DFT-r2SCAN run on amorphous InGaZnO4 (cooled at 3 K/ps), Zn atom (bonded to 3 O; to 4 O without the defect; 3.22 Å from the defect) at interstitial H (charge -1; as a hydroxyl; nearest metals Ga at 2.4 Å, Ga at 2.5 Å, Zn at 2.5 Å, Ga at 2.8 Å and In at 2.8 Å) (remark: such values missed their lab check; a learned potential made the glass; the structure isn't a minimum in HSE06; metals trap two of the electrons, and in HSE06 such forms are almost never as stable as charge +1; includes a lasting rearrangement of the glass) finished: electric quadrupole interaction constant C_Q(⁶⁷Zn) = 17.7 MHz, EFG asymmetry parameter η = 0.69